{"compound": "gallium–oxygen bond rupture by the combined action of HF and H3O⁺ in water for the Ga(OH)2(H2O)–OSi(OH)3 cluster representing gallium silicate", "system": "explicit solvation by 3 extra waters, 1 molar etchant in preassociated form, bond from metal to entering group formed first", "method": "ωB97M-V/C-PCM//B3LYP-D4", "remark": "this method missed its lab check; the change with temperature is unreliable; the metal has fewer neighbors than in many solids, so may react far more easily than its film; the metal may hold too few waters; ωB97M-V's barriers on metals are below measured ones; forms with a further bridge, which can be much lower, were left out", "log₁₀(k_TST/s⁻¹) per bond (80 °C, [preassociated etchant] = 1 M)": 5.7}
{"compound": "the aqueous cleavage of the Si-O bond of Si(CH3)3-OSiH3 (a cluster model of a low-k organosilicate) by acetic acid", "system": "3 further explicit waters, etchant at 1 mol/L, associative path", "method": "ωB97M-V/C-PCM//B3LYP-D4", "remark": "this method missed its lab check; the change with temperature is unreliable", "decadic logarithm of the Eyring–Polanyi rate per bond in s⁻¹ at 80 °C with etchant at 1 mol dm⁻³": -8.5}
{"compound": "Si nitride Si-N scission by NH3 (Si(NH2)2F-NHSiH3 cluster, aqueous phase)", "system": "3 additional explicit water molecules, 1 M etchant, associative mechanism", "method": "PBE0-D3(BJ)/SMD//B3LYP-D4", "remark": "this method missed its lab check; the change with temperature is unreliable; probably overstates the barrier, as another protonated group would leave first; ωB97M-V's Si-N barriers are far below those from measured etch rates", "decadic logarithm of the Eyring–Polanyi rate per bond in s⁻¹ at 80 °C with etchant at 1 mol dm⁻³": -1.0}
{"compound": "aqueous acid attack by H3O⁺ on cluster-modeled GaAs (Ga(OH)2(H2O)-AsH2) with hydrolytic Ga-As bond rupture", "system": "extra explicit H2O: 6, etchant: 1 mol/L, reaction type: hydrolysis", "method": "r2SCAN-D4/SMD//B3LYP-D4", "remark": "this method missed its lab check; the change with temperature is unreliable; the metal has fewer neighbors than in many solids, so may react far more easily than its film; the metal may hold too few waters; ωB97M-V's barriers on metals are below measured ones", "decadic logarithm of the Eyring–Polanyi rate per bond in s⁻¹ at 80 °C with etchant at 1 mol dm⁻³": 3.0, "decadic logarithm of the Eyring–Polanyi rate per bond in s⁻¹ at 160 °C with etchant at 1 mol dm⁻³": 4.7}